DFT results

indium gallium antimonide (In$_3$GaSb$_4$) in P-43m; revPBE+D3 (remark: doubtful); lowest Γ-point phonon frequency excluding acoustic modes (imaginary reported as negative) 38.88 cm^-1
zirconium titanium telluride (ZrTiTe$_4$) in P-3m1; SevenNet-l3i5 (machine-learned potential) (remark: doubtful: it includes the strain energy of another functional's geometry); ΔH$_f$ -0.79 eV atom⁻¹